Calculated properties

Compound	Symmetry	System	Theory	dNN(O–Se) at q = 0 [Å]	dNN(O–Mg) at q = -2 [Å]
MgZn7Se8	F-43m	interstitial O, an ordered alloy	DFT-HSE06	1.82	1.96